First-principles data

[DD-PBE0 on HSE06 geometries] wurtzite gallium(III) nitride, H–Fe complex (H_i–Fe_Ga), charge 0, spin 2, about Cs symmetry, nucleus: Ga with 4 N at 1.92 to 1.96 Å, 3.25 Å from the atom with the most spin, mean of 2 alike: ⁶⁹Ga quadrupole coupling constant = -5.24 MHz, net spin within the atom's Voronoi cell = 0.011 electrons